vdW-DF-cx gives VZrHf₂Te₈ (space group P3̄m1) a net magnetic moment μ of 0.1 Bohr magnetons per atom.
DFT-PBE predicts that MnTiBa₂Sb₄ (space group I4̄m2) (remark: doubtful) has a net magnetic moment μ of 0.4 Bohr magnetons per atom.
rSCAN gives PdNi9Al2 (space group P4/mmm) (-3% biaxial strain in the (001) plane) (remark: doubtful) a net magnetic moment μ of 0.3 Bohr magnetons per atom.
revPBE predicts that D03 Mn₃Si (remark: doubtful) has a net magnetic moment μ of 0.3 Bohr magnetons per atom.
optB88-vdW predicts that VCl2 (space group C2/m) (+0.75% biaxial strain in the (001) plane) has a net magnetic moment μ of 0.0 Bohr magnetons per atom.
DFT-PBE gives VWS₄ (space group P6̄m2) a net magnetic moment μ of 0.1 Bohr magnetons per atom.
PBE+U gives MnCrNaO₄ (space group Pnma) a net magnetic moment μ of 0.9 Bohr magnetons per atom.
DFT-PBE predicts that PdPtCoMn (space group Pmmm) has a net magnetic moment μ of 1.4 Bohr magnetons per atom.